PdNiAg2 in Pmmm, spins ferromagnetic; DFT (PBEsol) (remark: doubtful: it includes the strain energy of another functional's geometry); formation energy: 0.16 eV/atom
InCuSe in Cmme; DFT (PBE); formation energy: 0.05 eV/atom
AgCuSn2 in P3m1; MACE-MPA-0 (machine-learned potential); formation energy: 0.01 eV/atom
Cs2K2Fe3O6 in C2/m; PBE+U; formation energy: -1.60 eV/atom